[HSE06 with spin-orbit coupling] Ag2CdGeSe4 [P-42m, No. 111]: ΔEg (smallest vertical gap minus band gap, HSE06 with SOC) = 0.12 eV, HSE06 energy gap without minus with spin-orbit interaction = 0.00 eV
[r2SCAN, against HSE06's band edges] MgAl2SnN4 [Pc], Ni on Sn's site: EC − ED = 2.62 eV, acceptor level position above Ev = 1.38 eV, depth of the deepest Ni level = 1.38 eV
[r²SCAN] Cu2Se4SiZn [P-42_1m, No. 113]: ΔEf = -0.47 eV atom⁻¹
[r²SCAN] La4O9Y2 [C2/m, No. 12]: ΔEf = -3.70 eV atom⁻¹